Computed values

Task: estimate the GGA-PBE result for carbon substituting for boron in manganese aluminium boride MAB phase (1 in 10).
Answer: substitution energy 1.92 eV

Task: estimate the MACE-MPA-0 (machine-learned potential) result for zinc substituting for cobalt in fluorite-type cobalt disilicide (1 in 8).
Answer: substitution energy 3.22 eV

Q: What does r²SCAN give for vanadium substituting for tungsten in tetragonal ordered Mo0.5W0.5O3 [#99] (1 in 4) (remark: doubtful: it includes the strain energy of another functional's geometry)?
A: The substitution energy is 1.69 eV.

Q: What does rev-vdW-DF2 give for lead substituting for barium in orthorhombic ordered Ba0.5Ca0.5TiO3 [#38] (1 in 4) (remark: doubtful: it includes the strain energy of another functional's geometry)?
A: The substitution energy is 4.19 eV.

Q: What does r²SCAN give for aluminum substituting for nickel (10-fold site) in orthorhombic PtNi3Ge2Si2 [#38] (1 in 12) (remark: doubtful: it includes the strain energy of another functional's geometry)?
A: The substitution energy is 1.83 eV.

Q: What does r²SCAN give for yttrium substituting for barium in ThCr2Si2-type BaPd2As2 [#139] (1 in 5)?
A: The substitution energy is -0.12 eV.

Task: estimate the GGA-PBEsol result for bismuth substituting for tin in trigonal HfSnPtSe6 [#156] (1 in 4) (remark: doubtful: it includes the strain energy of another functional's geometry).
Answer: substitution energy 0.85 eV

Q: What does GGA-PBE give for cadmium substituting for gallium in trigonal ordered Ga0.5Al0.5BN2 [#156] (1 in 4) (remark: doubtful)?
A: The substitution energy is 4.45 eV.

Task: estimate the GGA-PBEsol result for indium substituting for germanium in monoclinic ordered Sn0.5Ge0.25Si0.25O2 [#3] (1 in 4).
Answer: substitution energy 3.06 eV

Task: estimate the PBE+D3(BJ) result for antimony substituting for tellurium (site 3 of 3) in monoclinic ordered MoS0.75Se0.5Te0.75 [#8] (1 in 6).
Answer: substitution energy 0.95 eV

Task: estimate the MACE-MPA-0 (machine-learned potential) result for carbon substituting for nitrogen (site 1 of 2) in orthorhombic magnesium silicon nitride [#33] (1 in 16).
Answer: substitution energy 3.16 eV

Q: What does GGA-PBE give for gallium substituting for indium in orthorhombic LiInOTe [#25] (1 in 8) (remark: doubtful: it includes the strain energy of another functional's geometry)?
A: The substitution energy is -0.50 eV.

Q: What does PET-MAD-S 1.6 (machine-learned potential) give for tin substituting for gallium in zinc-blende gallium mononitride [#216] (1 in 16)?
A: The substitution energy is 1.62 eV.

Q: What does LDA give for P substituting for S (next to 3 Zr) in ZrVS4 [P-6m2] (under +1% of biaxial strain in the (0001) plane, 1 in 16) (remark: doubtful: it includes the strain energy of another functional's geometry)?
A: The substitution energy is 2.58 eV.

Task: estimate the r²SCAN result for tellurium substituting for selenium (next to 1 Hg and 3 Mg) in rhombohedral ordered Mg0.5Hg0.5Se [#160] (1 in 14).
Answer: substitution energy 0.65 eV

Task: estimate the MACE-MPA-0 (machine-learned potential) result for Fe substituting for W in TaWSSe3 [P3m1] (1 in 4) (remark: doubtful: it includes the strain energy of another functional's geometry).
Answer: substitution energy 1.59 eV

Q: What does GGA-PBE give for sulfur substituting for nitrogen in tetragonal ordered MgSn0.5Si0.5N2 [#82] (1 in 20)?
A: The substitution energy is 1.67 eV.

Task: estimate the GGA-PBE result for Ti substituting for Hf in HfIr3 [Pm-3m] (1 in 8).
Answer: substitution energy 0.42 eV

Task: estimate the MACE-MPA-0+D3(BJ) (machine-learned potential) result for phosphorus substituting for sulfur in trigonal platinum disulphide [#164] (under -0.8% of biaxial strain in the (0001) plane, 1 in 18).
Answer: substitution energy 0.30 eV

Q: What does GGA-PBE give for Fe substituting for Ru in RuPd2NiGe2 [P-4m2] (1 in 4)?
A: The substitution energy is -0.21 eV.

Task: estimate the PET-MAD-S 1.6 (machine-learned potential) result for chlorine substituting for tellurium in tetragonal ThGeTe [#139] (1 in 10).
Answer: substitution energy -0.58 eV

Q: What does PET-OMAD-S (machine-learned potential) give for zinc substituting for aluminum in hexagonal ordered Ti2In0.5Al0.5C [#187] (1 in 4)?
A: The substitution energy is 0.60 eV.

Task: estimate the r²SCAN+SOC result for germanium substituting for aluminum in monoclinic ordered WAl0.5Ga0.5B [#5] (1 in 5) (remark: doubtful: it includes the strain energy of another functional's geometry).
Answer: substitution energy 1.38 eV

Task: estimate the LDA result for aluminum substituting for beryllium in anti-bixbyite triberyllium diphosphide (1 in 24) (remark: doubtful: it includes the strain energy of another functional's geometry).
Answer: substitution energy 1.16 eV